First-principles data

Q: What does GGA-PBE give for TiO2 (anatase)?
A: The low-frequency dielectric constant is 59.5.
Experimentally, it has a static permittivity of 31 (anatase).

Q: What does HSE give for Sr2ZrHfO6 [#123] (at the lattice parameters of Sr2ZrTiO6)?
A: The computed bandgap is 5.11 eV.

Task: estimate the PBE+D3(BJ) result for CdHgBr4 [#115].
Answer: a-axis lattice constant 4.174 angstrom, unit cell dimension c 11.40 angstrom, theoretical density 5.289 g/cm³, mean NN distance 2.649 angstrom, minimum first-shell coordination distance d_min of Cd 2.632 angstrom and longest Cd–X distance (X = first-shell neighbor) 2.632 angstrom

Q: What does rev-vdW-DF2 give for MgCdSnO3 [#99]?
A: The cell volume per atom is 16.2 Å³/atom.